First-principles data

Q: What does DFT (r2SCAN) give for CaTaBO5 (C2/c, no. 15)?
A: The magnetic moment is 0.0 μB per atom.

Q: What does DFT (r2SCAN) give for V3Fe (Pm-3n, no. 223) (non-spin-polarized)?
A: The modulus of rigidity (G) is 97 GPa and the modulus of elasticity in tension is 255 GPa.

Task: estimate the DFT (r2SCAN) result for K3YV2O8 (P-3m1).
Answer: r2SCAN high-frequency relative permittivity 3.15

Q: What does r²SCAN+rVV10 give for K2Ni2Br3Cl3 (P6_3/mmc, no. 194)?
A: The magnetic moment is 0.0 μB per atom.

Q: What does DFT (PBE) give for Ba3La4Bi6 (R3)?
A: The calculated density is 7.01 g/cc, the E_hull (compound itself excluded from the hull) is 131 meV atom⁻¹ and the crystal binding energy relative to isolated atoms is 3.80 eV per atom.

Q: What does r²SCAN+U+rVV10 give for VReBr6 (R3, no. 146)?
A: The heat of formation is -0.7 eV per atom.

Task: estimate the the Bethe-Salpeter equation (on r²SCAN's bands, from HSE06's gap) result for TlAuF4 (P4/mbm, no. 127) (gap: HSE06).
Answer: energy of the lowest optically active exciton (with Eg from HSE06) 2.14 eV

Q: What does r²SCAN+rVV10 give for Np2C (R-3m, no. 166) (non-spin-polarized)?
A: The volume per atom is 15 Å³ per atom.

Q: What does DFT (r2SCAN) give for Cs2HfS3 (Cmcm, no. 63)?
A: The calculated bandgap energy is 2.4 eV.

Task: estimate the r²SCANh result for LiCaP7 (P2_13, no. 198).
Answer: heat of formation -0.5 eV per atom

Task: estimate the DFT (r2SCAN) result for ScFe6Ge4 (R-3m, no. 166).
Answer: calculated density 7.44 g/cc, E_hull (compound itself excluded from the hull) -5 meV atom⁻¹, crystal binding energy relative to isolated atoms 4.55 eV per atom and DOS at EF 0.26 per eV per atom

Task: estimate the DFT (r2SCAN) result for CdSO4 (I41/amd).
Answer: heat of formation -1.5 eV per atom
As measured, CdSO4 (Pmn21) has a formation enthalpy of -926.17 kJ/mol (298 K).

Q: What does derived from the RPA on formation and cohesion (on PBEsol's orbitals) give for Ce3Y4O12 (R3, no. 146)?
A: The RPA-calculated energy of formation per atom of oxygen is -5.90 eV.

Task: estimate the DFT (r2SCAN) result for GdAuGa (Imm2).
Answer: maximum magnetic moment on an individual atom 7.12 Bohr magnetons, saturation magnetisation μ_0M_s 0.01 T, absolute spin polarisation at the Fermi level 6 % and energetic preference for ferromagnetism over the lowest-lying alternative ordering 0.0 meV per magnetic atom

Task: estimate the DFT (r2SCAN) result for Co2MnO4 (Fd-3m, no. 227).
Answer: calculated density 5.81 g/cc, E_hull (compound itself excluded from the hull) 32 meV atom⁻¹ and crystal binding energy relative to isolated atoms 5.01 eV per atom

Q: What does DFT (PBE) give for Cs3ZnBr5 (I4/mcm)?
A: The heat of formation is -1.6 eV per atom.